DFT results

monoclinic Bi2Si2O7 in No. 12, Si-site P
functional: r2SCAN with HSE06 band edges
remark: further charges may be stable
no. of unpaired e⁻ (charge +1): 0.00
no. of unpaired e⁻ (charge 0): 1

zinc-blende InAs in F-43m, Si on As's site, in the growth that favours it most
functional: r2SCAN+rVV10 with HSE06 band edges
formation energy ΔEf with the Fermi level at the center of the bandgap: 1.08 eV

Ti3O3N2 in Cmcm, (010) surface, ending in 2 O over 2 Ti, from the bulk band edges
functional: r²SCAN
ionisation energy: 6.69 eV

(11-20)-oriented wurtzite zinc(II) sulfide surface in No. 186, ZnS-terminated, with ZnS beneath, from the bulk band edges
functional: r²SCAN
ionisation energy: 6.30 eV
experiment: ZnS (phase not stated): ionisation energy 7.5 eV (photothreshold)

Mo in Im-3m, F migration by the interstitial mechanism, bcc
functional: r²SCAN
migration barrier in all three dimensions: 0.23 eV

calcium metaborate(I), (101) facet, terminated by a half layer of O, with BO, O, BO, 2 Ca, BO, O, BO and 2 O beneath
functional: r²SCAN
position of filled surface states above the valence band edge: 1.12 eV
unoccupied surface-state depth (Ec − Ess): 0.42 eV
average surface stress (fxx + fyy)/2 (positive in tension): 0.0 N/m

(001)-oriented tetragonal GaCo5Mn4 surface in No. 123, terminated by a half layer of Ga, with Co beneath
functional: r²SCAN
average surface stress (fxx + fyy)/2 (positive in tension): 3.0 N/m

(101)-oriented tetragonal MoLa3N5 surface in No. 140, terminated by a half layer of N, with La beneath, from the bulk band edges
functional: HSE
E_vac − E_CBM: 2.72 eV

orthorhombic Al4NiMg in No. 51, neutral Ni vacancy, Ni-rich
functional: r²SCAN
formation energy before relaxation: 2.32 eV
change in total magnetic moment: 0.0 Bohr magnetons

CsAlBr4 in Pnma, (100) surface, ending in Br over Cs
functional: r2SCAN+rVV10
perpendicular relaxation of the outermost bromine atoms away from the slab's central plane: 0.06 Å

monoclinic K2Si2O5 (potassium disilicate) in No. 9, Si-site B, site 4a at 0.34 0.48 0.64
functional: r2SCAN with HSE06 band edges
zero-phonon transition energy for electron capture by the q = 0 defect: 3.98 eV
lattice reorganization energy λ (e⁻ capture, initial q = 0): 1.62 eV
mean phonon energy of the q → q − 1 electron-capture transition with q = 0: 88 meV
Huang–Rhys factor S (lower bound, electron capture, q = 0): 18.4
classical barrier for electron capture by multiphonon emission at a center of charge 0: 0.85 eV
peak emission energy Eem for electron capture at charge 0 (if radiative): 2.35 eV

(001)-oriented orthorhombic TbLiO2 surface in No. 62, Li-terminated, with a half layer of O, O and Tb beneath
functional: r²SCAN
perpendicular relaxation of the outermost lithium atoms away from the slab's central plane: -0.05 Å